Calculated properties

Calculations on ZnGa8 (I4/mmm) with DFT (r2SCAN) yield an electric field gradient V_zz at Zn of -3.13 ×10²¹ V/m², a Zn-site field-gradient asymmetry parameter of 0.00, a Zn quadrupolar coupling magnitude of 9.23 MHz and a max. NQR freq. (Zn) of 2.77 MHz.
Calculations on Sr2HgO2Br2 (C2/m) with DFT (r2SCAN) yield an electric field gradient V_zz at Sr of 7.47 ×10²¹ V/m², a Sr-site field-gradient asymmetry parameter of 0.54, a Sr quadrupolar coupling magnitude of 55.1 MHz, a max. NQR freq. (Sr) of 8.96 MHz, an electric field gradient V_zz at O of 12.5 ×10²¹ V/m² and an O-site field-gradient asymmetry parameter of 0.01.
Calculations on HfRu2Zn (P4/mmm) with DFT (r2SCAN) yield an electric field gradient V_zz at Hf of -1.90 ×10²¹ V/m², a Hf-site field-gradient asymmetry parameter of 0.00, a Hf quadrupolar coupling magnitude of 155 MHz, a max. NQR freq. (Hf) of 33.2 MHz, an electric field gradient V_zz at Ru of -5.51 ×10²¹ V/m² and a Ru-site field-gradient asymmetry parameter of 0.67.
Calculations on ZnIrF6 (P-31c) with DFT (r2SCAN) yield an electric field gradient V_zz at Zn of -1.43 ×10²¹ V/m², a Zn-site field-gradient asymmetry parameter of 0.00, a Zn quadrupolar coupling magnitude of 4.23 MHz, a max. NQR freq. (Zn) of 1.27 MHz, an electric field gradient V_zz at F of 18.2 ×10²¹ V/m² and a F-site field-gradient asymmetry parameter of 0.12.